crystal, symmetry, system, functional, remark, result
rutile GeO2, P42/mnm, "Ag on Ge's site, charge 0, spin 1/2, about D2h symmetry, nucleus: Ge with 6 O at 1.86 to 1.92 Å, 2.92 Å from the atom with the most spin, mean of 2 alike", HSE, -, CQ(⁷³Ge) -21.9 MHz; ηQ 0.80; spin-up minus spin-down electron count in the atom's Voronoi cell 0.000 electrons; s-projected spin magnetization within the atom's PAW sphere -0.001 electrons; PAW-sphere p spin population of the atom -0.001 electrons; d-orbital spin population in the atom's PAW sphere 0.001 electrons
oxidative addition Rh(CH2CHCH2)(CO)2(g) + PH3(g) → RhH(CH2CHCH2)(PH2)(CO)2(g), -, -, ωB97X-D3(BJ), -, Hirshfeld partial charge on the Rh atom of the first reactant 0.16 e; R_P–H (reacting bond in reactant 2) 1.42 Å; BO_Mayer(P–H) of the reacting bond in reactant 2 0.98; Hirshfeld charge on P in the second reactant 0.02 e
hydroxylated α-Al2O3(1-102) substrate with 4.1 × 10¹⁴ terminal and 4.1 × 10¹⁴ bridging OH groups per cm², -, "Cl atom (in Cl3Si; bonded to Si; one of 3 alike) of reacted SiCl4 (split into Cl3Si (on O) and Cl (on Al)), coverage 0.82 per nm²", r2SCAN ΔSCF on r2SCAN+rVV10 geometries, "its lab check passed, but had no case like this; other products may be lower", "Cl 2p3/2 core ionization energy (relative to the vacuum level of the surface with no adsorbate, calibrated using one experimental peak) 206.04 eV"
amorphous In-Ga-Zn oxide (In:Ga:Zn = 5:1:3), -, "O atom (bonded to 2 In and 2 Zn; 3.04 Å from the defect) at interstitial H (charge +1; as a hydroxyl; nearest metals In at 2.6 Å, In at 2.6 Å, In at 2.7 Å, In at 2.7 Å and In at 2.8 Å)", HSE06 on r2SCAN geometries, such values missed their lab check; a learned potential made the glass, ¹⁷O quadrupole coupling C_Q (eQV_zz/h) 3.38 MHz
(0001) face of β-Si3N4 bearing 6.0 NH2 and 6.0 NH per 100 Å², -, "reaction Ga-N-H* + SiH2I2 → Ga-N-SiH2I* + HI (next cycle's ligand exchange; following N-H* + GaMe3 → N-GaMe2* + CH4 and then N-GaMe2* + NH3 → N-GaMe(NH2)* + CH4 and then N-GaMe(NH2)* + NH3 → N-Ga(NH2)2* + CH4; the grafted Ga is bonded to one N and one NH2 of the surface), 1.50 nm² cell", transition-state theory on RPBE//r2SCAN+rVV10, r2SCAN+rVV10 missed its lab check on barriers; a higher saddle may lie on the way, lg(r/s⁻¹) per vacant site for reaction from the gas phase at 400 °C and 1 Torr -2.7; log10(kf/s⁻¹) at 100 °C starting from the adsorbed pre-reaction complex 1.1; log10(kf/s⁻¹) at 200 °C starting from the adsorbed pre-reaction complex 3.6; log10(kf/s⁻¹) at 300 °C starting from the adsorbed pre-reaction complex 5.2; log10(kf/s⁻¹) at 400 °C starting from the adsorbed pre-reaction complex 6.4
bare (100) surface of TiN, -, "ordered monolayer of the phosphonic acid C11H23O3P (R-PO(OH)2 → RPO3H* + ½ H2, R = undec-10-enyl)", r2SCAN+rVV10 on rev-vdW-DF2 geometries, "not checked against measurements; a small difference, which magnifies errors", "reaction energy ΔEr per molecule inserted into the monolayer (from 3.20 to 3.74 molecules/nm², negative if downhill) -4.9 eV; reaction energy ΔEr per molecule inserted into the monolayer (from 3.74 to 4.48 molecules/nm², negative if downhill) -3.9 eV"
amorphous indium gallium zinc oxide with an atomic ratio of In:Ga:Zn = 3:2:1, -, "Zn atom (neighbours O at 2.03, 2.05, 2.07, 2.29 and 2.31 Å; H at 1.69 Å; nearest metal Zn at 2.77 Å; 1.69 Å from the defect) at an O vacancy holding one H (charge -1; as H on metal; the missing O was bonded to 1 In, 2 Ga and 1 Zn; nearest metals Ga at 1.8 Å, In at 1.9 Å, Ga at 2.3 Å, Zn at 2.3 Å and Ga at 3.5 Å)", LAK on r2SCAN geometries, "such values missed their lab check; a learned potential made the glass; metals trap two of the electrons, and in HSE06 such forms are almost never as stable as charge +1", ⁶⁷Zn NQCC (C_Q) -7.8 MHz; asymmetry parameter η of the electric field gradient tensor 0.77
"Si(100)-(2×1), with one OH and one H on each dimer, and every OH on the same side of the row", -, "F atom (in a molecule with no bond to the surface; bonded to Cl) of intact adsorbed ClF3, coverage 0.85 per nm²", r2SCAN ΔSCF on r2SCAN+rVV10 geometries, "not checked against measurements; the surface is metastable, as it has a lower form; at best metastable, as a reacted form is lower", "initial-state part of the F 1s shift (relative to F bonded to Cl in gaseous ClF3, 1.61 Å from its heavy neighbour) -1.58 eV"
monoclinic HfO2, P21/c, "In-F pair (In(Hf)–F(O)), in its lowest form at each charge", HSE, not checked against measurements, "relaxation volume ΔV_rel of the -2 charge state, Fermi energy at the valence band edge 7.6 Å^3; trace of the relaxation volume tensor for q = -2, EF at the CBM 7.5 Å^3; biaxial strain coefficient of the formation energy ((001) plane, tensile strain positive) in charge state -2, Fermi energy at the valence-band maximum -53 meV/%; strain derivative of the defect formation energy under uniaxial tension along [100], charge state -2, Fermi level at the VBM -45 meV/%"
oxygen vacancy in amorphous In–Ga–Zn–O (In:Ga:Zn = 4:2:3), -, -, DD-PBE0, a learned potential made the glass; not checked against measurements, "σ_sites of the minimum single-hop vacancy hopping barrier, q = +2 0.28 eV"
"aqueous conversion of [Ge(C2H2O3)(OH)3]⁻ (trigonal bipyramidal, singlet, ligand bound by 1 alcohol O and 1 carboxyl O) to [Ge(C2H3O3)(OH)4]⁻ (trigonal bipyramidal, singlet, ligand bound by 1 carboxyl O, protonated at alcohol O)", -, "balanced by liquid water; ligand, in any protonation state: glycolate", ωB97M-V/SMD//B3LYP-D4 with no outer waters, not checked against measurements, standard Gibbs free energy change at 25 °C 29.5 kJ mol⁻¹
amorphous ternary oxide containing indium and gallium in a mole ratio of 1 to 2, -, "H atom (neighbours Ga at 1.63 Å (which has 4 O), In at 2.03 Å (4 O); nearest O at 2.55 and 2.55 Å) at an O vacancy holding one H (charge 0; as H on metal; the missing O was bonded to 1 In and 2 Ga; nearest metals Ga at 1.8 Å, In at 2.2 Å, Ga at 2.3 Å, Ga at 3.3 Å and Ga at 3.7 Å)", HSE06 on r2SCAN geometries, not checked against measurements; a learned potential made the glass; this form is never the stable one in HSE06, ¹H Fermi contact hyperfine coupling 16.8 MHz; A_min(¹H) (hyperfine principal value of smallest magnitude) 14.1 MHz; ¹H A-tensor principal value (middle by absolute value) 15.2 MHz; ¹H hyperfine interaction along the principal axis of strongest coupling 21.1 MHz
"hydroxylated α-cristobalite SiO2(101) (single silanols, 4.9 OH/nm²)", -, "band of the antisymmetric C-H stretch of CH3 bonded to In (4 modes per cell) at the reacting site after the step O-SiMe3* + InMe3 → O-InMe2* + SiMe4 (earlier: SiMe3(NMe2) binds at O-H and loses NMe2 as HNMe2), 1.6 nm² cell", GGA-PBEsol, another conformer than in r2SCAN+rVV10; the product may have lower forms, average length of the stretching bonds 1.101 Å
indium on the hafnium site near the interface of a-HfO2 on a-InGaZn4O7, -, "6.0 Å into the amorphous HfO2 from interface 2, at a site bonded to 6 O, Fermi level at the VBM of amorphous InGaZn4O7, against tetragonal In and hcp Hf", r²SCAN, one site in one model; not checked against measurements, formation energy for a defect charge of +1 6.99 eV; formation energy for a defect charge of 0 7.94 eV; formation energy for a defect charge of -1 8.41 eV
bare Ag(111) substrate, -, "ordered monolayer of the phosphonic acid C11H26NO3P (R-PO(OH)2 → RPO3H* + ½ H2, R = 11-aminoundecyl)", r2SCAN+rVV10 on rev-vdW-DF2 geometries, "not checked against measurements; a small difference, which magnifies errors", "reaction energy ΔEr per molecule inserted into the monolayer (from 3.47 to 3.97 molecules/nm², negative if downhill) -2.9 eV; reaction energy ΔEr per molecule inserted into the monolayer (from 3.97 to 4.63 molecules/nm², negative if downhill) -2.2 eV"
"Ge(100)-p(2×2) (clean, buckled dimers)", -, "W atom (bonded to 6 F, and to Ge of the surface) of intact adsorbed WF6, coverage 0.78 per nm²", r2SCAN on r2SCAN+rVV10 geometries, "partly dissociated, with a bond stretched by over 18%", initial-state Bader charge of W (no core hole) 2.96 e